the (100) RbLi₂F₃ surface (space group I4/mmm, no. 139) (t_film = 5.8 Å) was studied in DFT-r2SCAN, where its electron affinity χ equals 0.58 eV.

Within rVV10, HfSe₅ (space group Cmcm, no. 63) is found to have a Hill-averaged shear modulus GH of 10.97 GPa, a VRH-averaged elastic modulus E of 29.38 GPa, a highest zone-center phonon frequency of the computed cell of 272.1 cm^-1 and a Hill-averaged Poisson ratio of 0.339.

K₅LiSb₂ (space group R-3m, no. 166) was studied in MACE-MPA-0 (machine-learned potential), where its incompressibility equals 15 GPa.

Within r²SCAN+rVV10, the (11-20) SrAg₂Zn surface (space group R3m, no. 160) (t_film = 6.8 Å) (remark: doubtful: the cells may differ in a second way, such as a distortion that only some of them made, so their differences needn't come from the stated change) is found to have a density of states within about 0.2 eV of the Fermi energy of 0.480 states/eV per atom.

A neutral Zn vacancy defect in BeZnS₂ (space group Pna2₁, no. 33) (calculated in a cell of 32 atoms) was studied in r²SCAN+D3(BJ) (remark: doubtful: the moment doesn't fit the electron count, so bands are partly filled on this k-mesh), where its total magnetic moment per cell equals 1.852 μB and its maximum atom-resolved spin moment equals 0.221 μB.

A (100) surface slab of Fr₂SnI₄ (about 12 Å thick, orientation given in the ordered crystal's axes, with bromine in place of the outermost iodine) was studied in DFT-PBEsol, where its electron affinity χ equals 3.21 eV.

Within DFT-PBEsol, the (110) surface of TaNbWMo (space group P4mm) (6.8 Å film) is found to have a density of states within about 0.2 eV of the Fermi energy of 1.046 states/eV per atom.

the (100) Ir₈Co surface (space group I4/mmm, no. 139) (t_film = 8.0 Å) was studied in DFT (LDA), where its electron work function equals 4.91 eV.

Within DFT-HSE06, the (100) CsAlTe₂ surface (space group I4/mcm, no. 140) (t_film = 13.4 Å) is found to have an ionization potential of 5.72 eV.

Within BEEF-vdW, a neutral Ag-on-Cr antisite in Rb2AgCrCl6 (space group Fm-3m) (40-atom cell) (remark: doubtful: the moment doesn't fit the electron count, so bands are partly filled on this k-mesh) is found to have a computed largest energy gap near the Fermi level of 0.692 eV and a computed gap between the highest occupied and lowest unoccupied levels of 0.000 eV.

the (10-11) SnBr₂ surface (space group P6₃/m, no. 176) (t_film = 8.1 Å) was studied in DFT-PBEsol, where its ionization potential equals 6.03 eV.

NpSe (space group Fm-3m) was studied in DFT-PBEsol, where its formation energy equals -0.87 eV/atom.

RbIn₅S₈ (space group C2/m, no. 12) was studied in DFT-HSE06, where its computed largest energy gap near the Fermi level equals 2.358 eV and its computed gap between the highest occupied and lowest unoccupied levels equals 2.358 eV.

Within DFT-HSE06, HfZr₂Cu (space group P4/mmm, no. 123) is found to have a density of states within about 0.4 eV of the Fermi energy of 0.677 states/eV per atom.

Ti3MoRu2 (space group P4/mmm) was studied in DFT (LDA), where its density of states within about 0.4 eV of the Fermi energy equals 0.689 states/eV per atom.

the (010) BaPt₂GeBi surface (space group P2₁/m, no. 11) (t_film = 9.3 Å) was studied in DFT-r2SCAN, where its surface energy equals 0.65 J m-2.

Within WC, Bi at the W position (11-fold site) in WAl₄ (space group P1, no. 1) (substituted fraction x = 1/6) is found to have a density of states within about 0.4 eV of the Fermi energy of 0.316 states/eV per atom.

Within HSEsol, the (11-20) BaRh₂Zn surface (space group R-3m, no. 166) (t_film = 8.8 Å) is found to have a computed band gap Eg of 0.00 eV.

Within DFT-PBEsol, a neutral Cu vacancy defect (4-fold site) in La₂Cu₃Ga₄Al (space group P-4m2, no. 115) (calculated in a cell of 30 atoms) is found to have a density of states within about 0.4 eV of the Fermi energy of 0.493 states/eV per atom.

the (110) RaO surface (space group Fm-3m, no. 225) (t_film = 22.1 Å) was studied in SCAN+rVV10, where its ionization potential equals 2.62 eV.

Within HSE12s, In2TeSe (space group P-3m1) is found to have a computed Eg^dir of 0.950 eV.

In experiments on BaWO4 (I41/a), the bulk modulus is 57 GPa. Within WC, scheelite-type BaWO₄ is found to have an incompressibility of 64 GPa.

the (101) Au₂Sn surface (space group I4/mmm, no. 139) (t_film = 13.6 Å) was studied in DFT-HSE06, where its electron work function equals 4.36 eV.

Within HSE12, the (110) surface of La2ZnIn (space group P4/mmm) (8.0 Å film) is found to have a density of states within about 0.2 eV of the Fermi energy of 0.723 states/eV per atom.

Within PET-OMat-S (machine-learned potential), the (10-10) Zr₆GeBi₂ surface (space group P-62m, no. 189) (t_film = 19.8 Å) is found to have a surface energy of 1.12 J m-2.

Within DFT-r2SCAN, the (100) BaNiAuP surface (space group P4/nmm, no. 129) (t_film = 3.9 Å) is found to have a computed band gap Eg of 0.30 eV.

Within PET-OMAD-S (machine-learned potential), RbCdBiBr₂Cl₄ (space group C2, no. 5) is found to have an incompressibility of 13 GPa.

A neutral B vacancy defect in Al₂BP₂As (space group P3m1, no. 156) (calculated in a cell of 54 atoms) was studied in DFT-r2SCAN, where its computed largest energy gap near the Fermi level equals 0.709 eV and its computed gap between the highest occupied and lowest unoccupied levels equals 0.000 eV.

Within DFT-PBEsol, Zn substituting for In in U2Co2In (space group P4/mbm) (25% Zn) is found to have a density of states within about 0.4 eV of the Fermi energy of 1.868 states/eV per atom.

Within DFT-HSE06, NiAg₁₁Sn₄ (space group Pmm2, no. 25) is found to have a density of states within about 0.4 eV of the Fermi energy of 0.275 states/eV per atom.

Co₂AlGa₃ (space group Pn-3m, no. 224) was studied in DFT-PBEsol, where its formation energy equals -0.22 eV/atom.

FeSbTe (space group Pnma, no. 62) was studied in HISS (remark: not the ground state; doubtful: it relaxed to a cell whose proportions differ from the given one's by over 8%), where its net magnetic moment μ equals 1.00 μB/atom.